Compound & Space group & Case & Functional & Remark & Result \\
\hline
gas-phase dissociative electron attachment e⁻ + SiCl3(OMe) → SiCl3⁻ + OCH3 & - & - & PBE0-D3(BJ)//ωB97X-D3(BJ) & not checked against measurements & thermochemical threshold at 0 K 1.91 eV \\
nickeline (NiAs) & P63/mmc & - & r2SCAN meta-GGA & not checked against measurements; the lattice has imaginary phonons at 295 K in one or more functionals & electron-phonon coupling constant λ 0.486; a-axis transport EPC constant 0.595; transport electron-phonon coupling strength λtr for current along c 0.679; logarithmic average phonon frequency ω_log 12.9 meV \\
amorphous In-Zn-O with In:Zn = 1:5 & - & In atom (bonded to 6 O at 2.13 to 2.35 Å), defect-free, quenched sample 2 & r²SCAN with semicore states & such values missed their lab check, which had only other elements; a learned potential made the glass & ¹¹⁵In quadrupole coupling C_Q (eQV_zz/h) -200 MHz \\
elementary step cyclo[CH(SiI3)CHCHCHCH]* → c-C5H5* + SiI3* on the silicon-terminated tetragonal MoSi2(112) surface & - & - & RPBE//rev-vdW-DF2 & - & reaction barrier measured from the adsorbed reactant 1.09 eV; Ea,app (from the gas-phase reactant) 0.54 eV \\
reaction CH2CHO* + O* → CHCHO* + OH* on the Mo(321) surface & - & - & r²SCAN+rVV10//rev-vdW-DF2 & the same calculation in rev-vdW-DF2 missed its lab check & Ea relative to separately adsorbed reactants 1.45 eV \\
an adlayer of CH on W(110) & - & 1.14 nm² cell & rev-vdW-DF2 & - & mean energy of formation per adsorbate from CH4(g) and H2(g) at 14.1 per nm² 0.93 eV \\
gas-phase HfF4 + SiH2 → Hf(SiH2F)F3 insertion intermediate & - & singlet, with both the old and the new bonds & ωB97X-D3(BJ) & - & molar entropy at 298 K and 1 bar referenced to the isolated reactants -144.9 J/(mol K); r(Hf–H) for the extra bond linking the two reactants 2.18 Å; Mayer bond order of the extra hafnium–hydrogen bond connecting the two reactant fragments 0.23; net Hirshfeld charge on the first reactant moiety -0.08 e \\
the transition state for diffusion of N into the Ru(10-10) surface & - & 1.4 N atoms/nm², between its most stable site on the surface and that up to 2.15 Å deep & rev-vdW-DF2 & - & vertical offset of N above the highest atoms of the clean substrate -0.48 Å; closest nitrogen–ruthenium contact distance 1.84 Å; net Bader charge of N -0.91 e \\
the gas-phase reaction SiH2Br2 → SiHBr2 + H & - & - & ωB97M-V//PBE0-D3(BJ) & not checked against measurements & enthalpy of reaction at 298 K 376.9 kJ/mol \\
bare Cu(110) following chlorine adsorption, 11.2 × 10¹⁴ cm⁻² Cl added & - & removal of one surface atom as CuCl(g), 0.72 nm² cell & r²SCAN+rVV10 & not checked against measurements; a rebuilt layer, which a real surface needn't reach; an upper bound & E_rem, lowest value among the sites found, any ligands sourced from the surface 2.92 eV \\
wurtzite zinc oxide & - & Sn_{i}, in the lowest form on its migration path & r2SCAN meta-GGA & a rival form or path lies close; not checked against measurements & relaxation volume for q = +2, EF at the VBM 28.8 Å³; relaxation volume (charge state +2, electron reservoir at the CBM) 32.1 Å³ \\
the gas-phase dissociation BBr3(SMe2)⁺ (in loosely held pieces) → BBr2(SMe2)⁺ + Br & - & - & ωB97M-V//ωB97X-D3(BJ) & not checked against measurements; DFT may falsely share the charge between the ion's pieces & ΔE_diss(0 K) 0.58 eV \\